MoF adsorbed on the Mo(110) surface precovered with 3.6 × 10^14 F atoms/cm², slab area 1.12 × 10⁻¹⁴ cm² per cell
functional: rev-vdW-DF2
remark: this method missed its lab check on clean surfaces
formation energy relative to Mo(s), HF(g) and H2(g): -0.35 eV
change in adsorption energy relative to the clean surface (positive = weaker binding): -0.02 eV

F occupying the oxygen site in underdense a-InGaZnO4 (ρ = 5.53 g cm⁻³), O site originally coordinated by Zn (1.96 Å) and two In (2.05, 2.07 Å), E_F at the CBM, referenced to ½F2 and ½O2
functional: DD-PBE0
remark: a learned potential made the glass; not checked against measurements; one site in one model; the ion has left its site, so it's more like an interstitial near a neutral vacancy
E_form, charge state -1: -1.14 eV